Computed values

With r2SCAN+rVV10, we obtain for the etch step (*CH2)SiF(CH3)2 + HCl(g) → *CH3 + SiClF(CH3)2(g) (HCl breaking the last Si-C back bond) on SiO$_2$(101) surface in the α-cristobalite phase with a silanol number of 4.9 OH/nm² (single silanols) (1.63 nm² cell) (remark: this method missed its lab check on barriers) an E(TS) − E(adsorbed reactants) of 1.72 eV, a TS energy relative to isolated reactants of 1.32 eV and an energy barrier for the back reaction from the adsorbed product complex of 2.41 eV.